First-principles data

## TlBPAs (R3m), Ge substituting for As, 7.69% Ge
GGA-PBEsol results
density of states within about 0.4 eV of the Fermi level: 0.177 states/eV per atom

## CrMo3C2N2 (P-3m1), (11-20) surface, 4.2 Å film
GGA-PBEsol results
work function: 4.2 eV

## clausthalite (PbSe), neutral missing lead atom, 32-site supercell, μ_Se at the Se-rich limit
GGA-PBE results
remark: doubtful
defect formation energy: 1.1 eV

## Ge4OS3 (Pm, No. 6)
rev-vdW-DF2 results
calculated widest gap near the Fermi level: 0.920 eV
calculated gap between filled and empty levels: 0.920 eV

## HfIn2MgO6 (P-3m1, No. 164)
GGA-PBEsol results
calculated widest gap near the Fermi level: 1.465 eV
calculated gap between filled and empty levels: 1.465 eV

## 3R-MoTe2, neutral missing molybdenum atom, 36-site supercell, μ_Mo at the Mo-rich limit
rVV10 results
defect formation energy: 3.1 eV

## Cd3SeTe2 (I-4m2, No. 119), (1 0 0)-oriented surface, 9.0 Å thick
HSE06@PBE results
calculated band gap: 2.0 eV

## SnSSe (C2/m, No. 12), freestanding sheet, number of layers: 2
PBE+D3(BJ) results
ionization potential: 6.1 eV